Simulation summary

FeMgO12Si4Sr2 (I4, tetragonal) by DFT-r2SCAN → cell volume per atom 14 Å^3/atom
CoLa8Ni3O16 (C2/m, monoclinic) by DFT-r2SCAN → formation energy per atom -3.0 eV per atom
C2In2Ti3 (P-3m1, trigonal) by DFT-r2SCAN → magnetic moment 0.0 μ_B/atom
N6Nb5 (P63/mcm, hexagonal) by DFT-r2SCAN → shear modulus G 166 GPa, E 419 GPa
GeLa4Se3 (I4/mmm, tetragonal) by DFT-r2SCAN → shear modulus G 39 GPa, E 99 GPa
CdCsLaTe3 (Cmcm, orthorhombic) by DFT-r2SCAN → K0 17 GPa
MgO26Ta10 (Pc, monoclinic) by DFT-HSE06 → computed band gap 4.0 eV
Mo4O17V2 (P-1, triclinic) by DFT-r2SCAN → formation energy per atom -2.2 eV per atom
Fe2Ga4GeNi8Ti(110) slab (P4/mmm, tetragonal) by DFT-r2SCAN (remark: on the TiNi4Ga2Ge side of (110), next to Ni and Ti) → dissociative chemisorption energy of NH3 with fragments on neighbouring sites at the r²SCAN level -1.41 eV
AgIrTe4 (P2/m, monoclinic) by r²SCAN+rVV10 → shear modulus G 30 GPa, E 73 GPa
Hf2O6Ti (C2/c, monoclinic) by r²SCAN+U → K0 242 GPa
FeLuO3 orthoferrite(120) slab by r²SCAN+U → surface formation energy 1.6 J/m^2
Cr2MnN3 (P6322, hexagonal) by DFT-r2SCAN → magnetic moment 0.2 μ_B/atom
Au5Rh8Ti12 (I4/mmm, tetragonal) by DFT-r2SCAN → shear modulus G 61 GPa, E 165 GPa
BaNi4O8 (R-3m) by r²SCAN+U → largest atom-resolved magnetic moment 1.67 μB, saturation magnetisation μ_0M_s 0.00 T, energy by which FM order is favored over the best competing order -2 meV per magnetic atom
Bi2Ca5Se2 (C2/m, monoclinic) by DFT-HSE06 → computed band gap 0.4 eV